## monoclinic C4Cl2Cs2N4Pt (C2/c, monoclinic)
r2SCAN results
effective mass of electrons: 4.20 m_e

## monoclinic In2Sc3Te6 (C2/m, monoclinic)
r²SCAN+rVV10 results
second-order elastic constant C44: 24.7 GPa
second-order elastic constant C55: 25.2 GPa
second-order elastic constant C66: 25.7 GPa
second-order elastic constant C15: -9.9 GPa
second-order elastic constant C25: 8.8 GPa
second-order elastic constant C35: -0.7 GPa

## cubic CaCu6O8 (Fm-3m, cubic)
HSE06 results
calculated band-gap energy: 0.00 eV

## tetragonal AsCu8 (I4/mmm, tetragonal)
r2SCAN results
R at λ = 450 nm: 58 %
R at λ = 550 nm: 59 %
R at λ = 633 nm: 70 %
R at λ = 650 nm: 73 %

## trigonal C2Mn2Zr (P-3m1, trigonal)
r2SCAN results
ΔH_f: -0.37 eV atom⁻¹

## hexagonal Cl2DyH (P63/mmc, hexagonal)
HSE06 results
remark: 4f levels left out
calculated direct band gap: 5.39 eV

## orthorhombic AgLa2ScTe5 (Cmc21, orthorhombic)
r²SCAN+rVV10 results
energy offset between the first and second valence bands: 0.38 eV

## orthorhombic Au3Ga3Sr (Pmmn, orthorhombic)
r2SCAN results
σ_abs/V for a small spherical nanoparticle in water at λ = 400–700 nm: 19 μm²/μm³
σ_abs/V for a small spherical nanoparticle in water at λ = 700–1350 nm: 3.5 μm²/μm³

## La6CoRhIr2 (R3)
r2SCAN results
(ρλ)_max (worst transport axis): 36.6 ×10⁻¹⁶ Ω m²

## Sr3Pt3Ga8 (Immm)
r2SCAN results
atomic volume: 20.4 Å³/atom

## ZrPdSi3 (P2/m)
r2SCAN results
real relative permittivity (n² − k²) at 633 nm: 4.3
imaginary part of the relative permittivity at 633 nm: 24

## orthorhombic BaCu2S4Ti (I222, orthorhombic)
r²SCAN shifted to the HSE06 gap results
calculated optical absorption onset relative to E_g: 0.02 eV
direct absorption onset at α = 10 μm⁻¹: 2.49 eV
coefficient of direct absorption for 589 nm light: 4.4 per μm
η_max of an ideal 0.5 μm thick solar cell (direct transitions only): 27.3 %

## tetragonal As2Pd7Zr (I4/mmm, tetragonal)
r2SCAN results
modulus of the arsenic nuclear quadrupole coupling e²Qq/h: 28.6 MHz
frequency of the uppermost As NQR line: 14.3 MHz

## tetragonal Ba2RhZn4 (I4/mmm, tetragonal)
r2SCAN results
real relative permittivity (n² − k²) at 633 nm: 1.4
imaginary part of the relative permittivity at 633 nm: 7.2

## hexagonal Ga3Ge2La3Zn (P-62m, hexagonal)
r2SCAN results
⟨V_Bader⟩(La): 23.1 Å³
⟨V_Bader⟩(Zn): 17.8 Å³
⟨V_Bader⟩(Ga): 22.0 Å³
⟨V_Bader⟩(Ge): 26.9 Å³

## triclinic C19H13NO (P-1, triclinic)
HSE06 results
calculated band-gap energy: 3.07 eV